| Crystal | Space group | Theory | Result |
|---|---|---|---|
| thenardite (Na2SO4) | - | r2SCAN meta-GGA | stiffness coefficient c11 89.5 GPa; stiffness coefficient c12 27.9 GPa; stiffness coefficient c13 31.1 GPa; stiffness coefficient c22 76.4 GPa; stiffness coefficient c23 17.3 GPa; stiffness coefficient c33 122 GPa |
| Ag3Zn3Al2 | C2/m, No. 12 | r2SCAN meta-GGA | stiffness coefficient c46 24.1 GPa |